compound  symmetry  functional  remark  excess enthalpy over a mechanical mixture of Cc Cu2GeS3 and Cc Ag2GeS3 [meV/atom]
CuAg3Ge2S6  P1, triclinic  PBEsol+D3(BJ)  doubtful: it includes the strain energy of another functional's geometry  3.612